Simulation summary

PbSn2Te4 (R3m); r2SCAN+rVV10; average volume per atom: 32.7 A^3/atom
Mg2TlSn2As5 (C2221); r2SCAN+rVV10; elastic shear modulus: 14 GPa; Young's modulus: 37 GPa
K2Cu2HfTe4 (P42/mcm); r2SCAN meta-GGA; compression modulus: 25 GPa
CsLiB2C14 (Pmma); r2SCAN meta-GGA; elastic shear modulus: 74 GPa; Young's modulus: 184 GPa